DFT results

HISS gives V_O + Cl near the interface of a-HfO2 on a-SiO2 (distance from interface 1 into the amorphous HfO2: 1.2 Å) (remark: one site in one model; includes a wider rearrangement of the stack; not checked against measurements) a binding energy with respect to atomic Cl (positive = exothermic binding), q = +1 → +1 of 5.04 eV. HISS gives an As dangling bond backed by one each of As, Ga and In, with an Cl atom added, near the interface of Al2O3 on As-terminated In0.5Ga0.5As(001) (within In0.5Ga0.5As at 1.3 Å from interface 2, formed by Al2O3 and the lower In0.5Ga0.5As(001) surface terminated by arsenic) (remark: one site in one model; the site was built around H, so may be tight; a lower structure may be missing; the passivant doesn't stay bonded at the defect; the defect moves or rebonds away from this site; not checked against measurements) a binding energy with respect to atomic Cl (positive = exothermic binding), q = -1 → -1 of 2.34 eV and an energy cost of removing the bound Cl as a free atom with EF at the conduction band edge of In0.5Ga0.5As of 2.52 eV.